Simulation summary

When an O atom (bonded to 1 In, 1 Ga and 1 Zn; 3.12 Å from the defect) at an O vacancy (charge 0; the missing O was bonded to 2 In, 1 Ga and 1 Zn; nearest metals Ga at 1.6 Å, Zn at 1.7 Å, In at 2.5 Å, In at 3.2 Å and Ga at 3.8 Å) in underdense amorphous InGaZnO4 of density 5.24 g/cm³ is calculated with LAK on r2SCAN geometries (remark: such values missed their lab check; a learned potential made the glass), the ¹⁷O NMR quadrupolar coupling parameter C_Q is 4.71 MHz.